Calculated properties

With r²SCAN, we obtain for a Si dangling bond (backed by two O and one Si) near the interface of SiO2 on Si0.75Ge0.25(110) strained to Si (1.4 Å into the amorphous SiO2 from interface 1, total charge 0, reaction: Si-H + HF → Si-F + H2) (remark: one path at one site in one model; not checked against measurements) an initial state (IS) energy with the noninteracting neutral passivated defect and HF gas molecule as the reference of -0.38 eV, an E_TS − [E(neutral passivated site) + E(HF, gas)] of 1.07 eV and a reaction energy from isolated reactants to isolated products of -1.53 eV.
Calculations on Si dangling bond back-bonded to two Si and one O near the SiO2/Si(001) interface (1.2 Å into the Si from interface 1, total charge 0, reaction: Si-H + HF → Si-F + H2) with HISS (remark: one path at one site in one model; the reactants have a lower arrangement; not checked against measurements) yield an initial state (IS) energy with the noninteracting neutral passivated defect and HF gas molecule as the reference of 0.11 eV.
Calculations on a Si dangling bond (backed by two Ge and one O) near the interface of HfO2/SiO2 on Si0.75Ge0.25(001) strained to Si (0.4 Å into the Si0.75Ge0.25 from interface 4, the lower (001) face of Si0.75Ge0.25 against SiO2, total charge 0, reaction: Si-H + HF → Si-F + H2) with HISS (remark: one path at one site in one model; the molecule starts bonded to another atom; an end point may not be fully relaxed; not checked against measurements) yield an initial state (IS) energy with the noninteracting neutral passivated defect and HF gas molecule as the reference of -0.66 eV.
Calculations on a carbon dangling bond (C on a top-layer Si site, with three C neighbors) near the interface between SiO2 and the polar faces of 4H-SiC (model 4) (0.9 Å into the 4H-SiC from interface 1, the Si face, (0001), of 4H-SiC against SiO2, total charge 0, reaction: C-H + HF → C-F + H2) with r2SCAN+rVV10 (remark: one path at one site in one model; an end point may not be fully relaxed; not checked against measurements) yield an initial state (IS) energy with the noninteracting neutral passivated defect and HF gas molecule as the reference of -0.11 eV, an E_FS relative to isolated neutral passivated site + HF(g) of 0.85 eV and a reaction energy from isolated reactants to isolated products of 0.77 eV.
With r²SCAN, we obtain for a near-interface Si dangling bond backed by three N, Si3N4 on the polar faces of GaN (1.0 Å into the amorphous Si3N4 from interface 2, the N face, (000-1), of GaN against Si3N4, total charge 0, reaction: Si-H + HF → Si-F + H2) (remark: one path at one site in one model; not checked against measurements) an initial state (IS) energy with the noninteracting neutral passivated defect and HF gas molecule as the reference of -0.54 eV, an E_TS − [E(neutral passivated site) + E(HF, gas)] of 1.41 eV, an E_FS relative to isolated neutral passivated site + HF(g) of -0.37 eV and a reaction energy from isolated reactants to isolated products of -1.47 eV.
Calculations on three-coordinated Si defect (2 × N, 1 × O neighbors) near the interface of Si(001) with Si4O5N2 (4.1 Å into the amorphous Si4O5N2 from interface 1, total charge 0, reaction: Si-H + HF → Si-F + H2) with RPBE (remark: one path at one site in one model; an end point may not be fully relaxed; not checked against measurements) yield an initial state (IS) energy with the noninteracting neutral passivated defect and HF gas molecule as the reference of 0.14 eV and a reaction energy from isolated reactants to isolated products of -0.90 eV.
With r²SCAN, we obtain for a •Al≡N3 center near the Si3N4 interface with polar Al0.25Ga0.75N surfaces (0.7 Å into the Al0.25Ga0.75N from interface 1, the metal face, (0001), of Al0.25Ga0.75N against Si3N4, total charge 0, reaction: among the atoms of Al-H + HF, a step that breaks Al-H and N-H and forms H-H) (remark: one path at one site in one model; not checked against measurements) an initial state (IS) energy with the noninteracting neutral passivated defect and HF gas molecule as the reference of -0.96 eV, an E_FS relative to isolated neutral passivated site + HF(g) of -1.14 eV and a reaction energy from isolated reactants to isolated products of -1.96 eV.
Calculations on a Si dangling bond (backed by three Si, a centre of the Pb family) near the interface of Si2N2O on Si(001) (0.8 Å into the Si from interface 1, total charge 0, reaction: Si-H + HF → Si-F + H2) with HSE06 (remark: one path at one site in one model; an end point may not be fully relaxed; the path dips below its start; not checked against measurements) yield an initial state (IS) energy with the noninteracting neutral passivated defect and HF gas molecule as the reference of 0.78 eV.
Calculations on a threefold-coordinated Ga with a dangling bond, bonded to two As and one O, near the interface of Al2O3 on the Ga-terminated GaAs(001) surface (0.8 Å into the GaAs from interface 1, the upper cation-terminated (001) face of GaAs against Al2O3, total charge 0, reaction: Ga-H + HF → Ga-F + H2) with r²SCAN (remark: one path at one site in one model; the start is hardly a minimum; not checked against measurements) yield an initial state (IS) energy with the noninteracting neutral passivated defect and HF gas molecule as the reference of 0.78 eV.
Calculations on a Si dangling bond (backed by three Si) near the interface of Al2O3 on Si(001) (0.9 Å into the Si from interface 1, the upper (001) face of Si against Al2O3, total charge 0, reaction: Si-H + HF → Si-F + H2) with RPBE (remark: one path at one site in one model; the bonds that change differ from those named; not checked against measurements) yield an initial state (IS) energy with the noninteracting neutral passivated defect and HF gas molecule as the reference of 0.29 eV, an E_TS − [E(neutral passivated site) + E(HF, gas)] of 1.92 eV, an E_FS relative to isolated neutral passivated site + HF(g) of 0.33 eV and a reaction energy from isolated reactants to isolated products of -0.56 eV.
With HISS, we obtain for a Ge dangling bond (backed by two Ge and one O) near the interface of GeO2 on Ge(001) (0.9 Å into the Ge from interface 1, total charge 0, reaction: Ge-H + HF → Ge-F + H2) (remark: one path at one site in one model; not checked against measurements) an initial state (IS) energy with the noninteracting neutral passivated defect and HF gas molecule as the reference of -0.02 eV, an E_TS − [E(neutral passivated site) + E(HF, gas)] of 1.93 eV, an E_FS relative to isolated neutral passivated site + HF(g) of 0.03 eV and a reaction energy from isolated reactants to isolated products of -0.16 eV.